Computed values

Compound & Functional & Remark & log₁₀(doping limit/cm⁻³) \\
\hline
GaAs, doped with 10^19.2 cm⁻³ Zn, grown at 850 °C with anion share 0.48 & VASP (PBEsol with hybrid band edges) & in holes, at the solubility limit & 19.93 \\
GaSb, doped with 10^20.53 cm⁻³ Be, grown at 700 °C with anion share 1 & our DFT code (r2SCAN) & in holes, at the solubility limit & 20.65 \\
GaP with 20% GaAs, doped with 10^16.5 cm⁻³ Hg, grown at 725 °C with anion share 0.5 and 10^−1.5 bar of hydrogen, annealed at 375 °C & HSE (33% exact exchange) defect energies in mass action & in holes, at the solubility limit & 16.39 \\
10^18.5 cm⁻³ Be-doped BP from growth at 1100 °C and anion share 0.3 & VASP (PBEsol) & in holes, at the solubility limit & 19.78 \\
10^18 cm⁻³ Na-doped SnSe from growth at 340 °C and anion share 1 & HSE (33% exact exchange) defect energies in mass action & in holes, at the solubility limit & 18.98 \\
SnSe, doped with 10^19.55 cm⁻³ Ag, grown at 550 °C with anion share 1 & VASP (PBEsol) & in holes, at the solubility limit & 20.28 \\
10^16.65 cm⁻³ Na-doped CdTe from growth at 800 °C and anion share 0.2 & our DFT code (r2SCAN) & in holes, at the solubility limit & 17.43 \\
10^17 cm⁻³ Cd-doped GaSe from growth at 700 °C and anion share 1 & HSE06 defect energies in mass action & in holes, at the solubility limit & 15.49 \\
4H-SiC grown at T = 2200 °C with anion share 1 and doped with Al to 10^16 cm^-3 & our DFT code (r2SCAN) & in holes, at the solubility limit & 20.65 \\
GaP with 50% InP, doped with 10^19.3 cm⁻³ Zn, grown at 1000 °C with anion share 0.6 and 10^−1 bar of hydrogen, annealed at 475 °C & VASP (PBEsol with hybrid band edges) & in holes, at the solubility limit & 19.21 \\
Ge co-doped with Ga (10^19.84 cm⁻³) and Sn (10^20.7 cm⁻³) and grown at 820 °C & VASP (PBEsol with hybrid band edges) & in holes, at the solubility limit & 20.61 \\
Ge, doped with 10^18.9 cm⁻³ Ga, grown at 900 °C & our DFT code (r2SCAN) & in holes, at the solubility limit & 20.94 \\